* the reaction Ir(CH2CHCHCH2)(Cp)* → Ir(CH2CHCHCH2)* + (Cp)* on Ir(100): r2SCAN+rVV10//rev-vdW-DF2 (remark: this method puts whole depositions too far uphill) reaction energy (each species adsorbed separately) -4.71 eV
* the reaction CH3CC* → CH2CC* + H* on Al-terminated NiAl(100): RPBE//rev-vdW-DF2 (remark: not checked against measurements) reaction energy (each species adsorbed separately) -0.13 eV